Compound  Case  Functional  d(Sn–N) of the new bond in the product [Å]  d(H–O) of the new bond in the product [Å]
(101) face of α-cristobalite (SiO2) bearing 4.9 single silanols (≡Si–OH) per square nanometre  reaction O-Sn(iPr)(NMe2)2* + NH3 → O-Sn(iPr)(NH2)(NMe2)* + HNMe2 (co-reactant's ligand exchange; following O-H* + Sn(iPr)(NMe2)3 → O-Sn(iPr)(NMe2)2* + HNMe2; the grafted Sn is bonded to one O of the surface), 1.63 nm² cell  r2SCAN+rVV10  2.04  1.00